DFT results

Crystal, Space group, System, Method, Energy relative to the unstrained structure [meV per atom], "σ (uniaxial, tension positive) [GPa]"
stannite Cu2HgGeS4, I-42m, +1% uniaxial strain along [100], PBEsol+SOC, 0.307, 0.508